Relaxed structures from a DFT study of C2H5 adsorbed on Si-terminated NiSi2(111) precovered with 15.6 Si per nm²

They can include metastable forms and reference structures, such as a clean host or a free molecule. Learned potentials proposed many of the starting structures, and made any amorphous part.

A slab (C2H5Ni36Si90), relaxed in rev-vdW-DF2 with the first 54 atoms held:
133
Lattice="11.5344 0 0 -5.7672 9.9891 0 0 0 30" pbc="T T F"
Si 0 2.22 6
Si 3.845 2.22 6
Si 7.69 2.22 6
Si -1.922 5.55 6
Si 1.922 5.55 6
Si 5.767 5.55 6
Si -3.845 8.879 6
Si 0 8.879 6
Si 3.845 8.879 6
Ni 1.922 1.11 6.785
Ni 5.767 1.11 6.785
Ni 9.612 1.11 6.785
Ni 0 4.44 6.785
Ni 3.845 4.44 6.785
Ni 7.69 4.44 6.785
Ni -1.922 7.769 6.785
Ni 1.922 7.769 6.785
Ni 5.767 7.769 6.785
Si 0 0 7.57
Si 3.845 0 7.57
Si 7.69 0 7.57
Si -1.922 3.33 7.57
Si 1.922 3.33 7.57
Si 5.767 3.33 7.57
Si -3.845 6.659 7.57
Si 0 6.659 7.57
Si 3.845 6.659 7.57
Si 1.922 1.11 9.139
Si 5.767 1.11 9.139
Si 9.612 1.11 9.139
Si 0 4.44 9.139
Si 3.845 4.44 9.139
Si 7.69 4.44 9.139
Si -1.922 7.769 9.139
Si 1.922 7.769 9.139
Si 5.767 7.769 9.139
Ni 0 0 9.924
Ni 3.845 0 9.924
Ni 7.69 0 9.924
Ni -1.922 3.33 9.924
Ni 1.922 3.33 9.924
Ni 5.767 3.33 9.924
Ni -3.845 6.659 9.924
Ni 0 6.659 9.924
Ni 3.845 6.659 9.924
Si 0 2.22 10.709
Si 3.845 2.22 10.709
Si 7.69 2.22 10.709
Si -1.922 5.55 10.709
Si 1.922 5.55 10.709
Si 5.767 5.55 10.709
Si -3.845 8.879 10.709
Si 0 8.879 10.709
Si 3.845 8.879 10.709
Si -1.89 3.311 12.282
Si 1.947 3.315 12.286
Si 5.782 3.31 12.279
Si -3.82 6.656 12.279
Si 0.04 6.653 12.262
Si 3.857 6.652 12.26
Si -5.743 9.974 12.287
Si -1.897 9.974 12.287
Si 1.947 9.958 12.262
Ni 0.02 2.208 13.096
Ni 3.874 2.204 13.094
Ni 7.711 2.168 13.057
Ni 1.947 5.549 13.059
Ni -1.867 5.556 13.057
Ni 5.762 5.552 13.05
Ni -3.817 8.861 13.094
Ni 0.039 8.856 13.061
Ni 3.856 8.857 13.059
Si 7.712 4.427 13.655
Si 1.947 1.095 13.896
Si 5.788 1.068 13.874
Si 9.642 1.07 13.869
Si 0.049 4.433 13.869
Si 3.849 4.432 13.864
Si -1.876 7.772 13.875
Si 1.951 7.752 13.899
Si 5.776 7.769 13.864
Si 7.73 2.148 15.403
Si 1.964 5.542 15.415
Si 5.772 5.546 15.395
Si -1.841 5.55 15.403
Si 0.058 8.845 15.419
Si 3.87 8.845 15.416
Si 0.032 2.2 15.459
Si 3.896 2.198 15.458
Si -3.802 8.844 15.458
Ni 7.737 4.412 15.879
Ni 9.656 1.053 16.242
Ni 0.07 4.429 16.243
Ni 3.861 4.425 16.235
Ni 5.787 7.761 16.236
Ni 5.811 1.05 16.25
Ni 1.966 1.083 16.266
Ni 1.97 7.739 16.291
Ni -1.848 7.76 16.252
Si 5.907 3.358 16.765
Si 9.563 3.357 16.773
Si 7.734 6.524 16.767
Si 1.965 3.3 17.013
Si 0.041 6.628 17.028
Si 3.898 6.627 17.02
Si -5.722 9.966 17.013
Si -1.883 9.966 17.02
Si 1.969 9.966 17.025
Si 5.78 1.004 18.7
Si 9.63 1.007 18.689
Si 1.933 1.103 18.687
Si 0.096 4.473 18.691
Si 3.769 4.475 18.686
Si -1.823 7.812 18.702
Si 1.936 7.754 18.699
Si 5.695 7.818 18.687
Si 5.832 3.35 19.095
Si 9.579 3.346 19.11
Si 7.703 6.601 19.098
Si 1.938 3.315 19.698
Si 0.051 6.662 19.701
Si 3.833 6.664 19.687
Si 1.943 9.935 19.691
Si -5.749 9.982 19.7
Si -1.909 9.982 19.714
Si 7.7 4.44 20.059
C 7.69 4.407 21.958
H 6.765 2.437 22.214
H 8.538 2.402 22.213
H 6.813 4.987 22.292
H 8.582 4.957 22.302
C 7.663 2.987 22.536
H 7.664 3.009 23.636

A slab (C2H5Ni36Si90), relaxed in rev-vdW-DF2 with the first 54 atoms held:
133
Lattice="11.5344 0 0 -5.7672 9.9891 0 0 0 30" pbc="T T F"
Si 0 2.22 6
Si 3.845 2.22 6
Si 7.69 2.22 6
Si -1.922 5.55 6
Si 1.922 5.55 6
Si 5.767 5.55 6
Si -3.845 8.879 6
Si 0 8.879 6
Si 3.845 8.879 6
Ni 1.922 1.11 6.785
Ni 5.767 1.11 6.785
Ni 9.612 1.11 6.785
Ni 0 4.44 6.785
Ni 3.845 4.44 6.785
Ni 7.69 4.44 6.785
Ni -1.922 7.769 6.785
Ni 1.922 7.769 6.785
Ni 5.767 7.769 6.785
Si 0 0 7.57
Si 3.845 0 7.57
Si 7.69 0 7.57
Si -1.922 3.33 7.57
Si 1.922 3.33 7.57
Si 5.767 3.33 7.57
Si -3.845 6.659 7.57
Si 0 6.659 7.57
Si 3.845 6.659 7.57
Si 1.922 1.11 9.139
Si 5.767 1.11 9.139
Si 9.612 1.11 9.139
Si 0 4.44 9.139
Si 3.845 4.44 9.139
Si 7.69 4.44 9.139
Si -1.922 7.769 9.139
Si 1.922 7.769 9.139
Si 5.767 7.769 9.139
Ni 0 0 9.924
Ni 3.845 0 9.924
Ni 7.69 0 9.924
Ni -1.922 3.33 9.924
Ni 1.922 3.33 9.924
Ni 5.767 3.33 9.924
Ni -3.845 6.659 9.924
Ni 0 6.659 9.924
Ni 3.845 6.659 9.924
Si 0 2.22 10.709
Si 3.845 2.22 10.709
Si 7.69 2.22 10.709
Si -1.922 5.55 10.709
Si 1.922 5.55 10.709
Si 5.767 5.55 10.709
Si -3.845 8.879 10.709
Si 0 8.879 10.709
Si 3.845 8.879 10.709
Si -1.901 3.313 12.275
Si 1.943 3.315 12.274
Si 5.788 3.316 12.275
Si -3.824 6.645 12.276
Si 0.021 6.646 12.275
Si 3.868 6.648 12.276
Si -5.743 9.973 12.281
Si -1.9 9.974 12.276
Si 1.947 9.976 12.276
Ni 0.022 2.205 13.065
Ni 3.865 2.207 13.064
Ni 7.709 2.207 13.066
Ni -1.902 5.533 13.07
Ni 1.944 5.536 13.073
Ni 5.787 5.534 13.066
Ni -3.819 8.862 13.073
Ni 0.025 8.867 13.074
Ni 3.867 8.867 13.072
Si 1.945 1.094 13.865
Si 5.786 1.101 13.862
Si 9.633 1.099 13.864
Si 0.021 4.42 13.859
Si 3.87 4.423 13.864
Si 7.706 4.424 13.863
Si -1.9 7.754 13.865
Si 1.949 7.758 13.863
Si 5.791 7.753 13.867
Si 0.038 2.195 15.418
Si 3.877 2.2 15.416
Si 7.721 2.197 15.418
Si -1.9 5.519 15.412
Si 1.964 5.525 15.413
Si 5.798 5.525 15.419
Si -3.804 8.851 15.427
Si 0.036 8.869 15.416
Si 3.883 8.858 15.428
Ni 1.968 1.08 16.227
Ni 5.802 1.092 16.224
Ni 9.661 1.09 16.225
Ni 0.038 4.405 16.242
Ni 3.882 4.415 16.227
Ni 7.725 4.412 16.227
Ni 5.814 7.74 16.232
Ni -1.873 7.738 16.25
Ni 1.973 7.753 16.254
Si 0.057 6.628 16.82
Si -1.896 3.305 16.976
Si 1.964 3.299 16.974
Si 5.799 3.308 16.973
Si -3.808 6.628 16.982
Si 3.889 6.63 16.98
Si -5.728 9.962 16.97
Si -1.881 9.967 16.978
Si 1.958 9.981 16.966
Si 1.834 1.124 18.636
Si 5.682 1.131 18.643
Si 9.549 1.122 18.631
Si 7.608 4.446 18.645
Si -0.082 4.455 18.637
Si 3.766 4.451 18.645
Si 5.683 7.787 18.642
Si -2.01 7.785 18.661
Si 1.814 7.756 18.669
Si 3.752 0.022 19.588
Si 7.624 0.013 19.551
Si 11.457 0.01 19.609
Si 1.84 3.332 19.586
Si 5.688 3.34 19.605
Si 9.535 3.325 19.593
Si -0.112 6.653 19.581
Si 3.769 6.67 19.591
Si 7.596 6.668 19.593
C -0.133 6.513 21.486
H 0.565 5.698 21.746
H -1.143 6.157 21.755
H 1.243 8.132 22.015
H -0.463 8.621 21.991
C 0.22 7.796 22.245
H 0.16 7.633 23.332
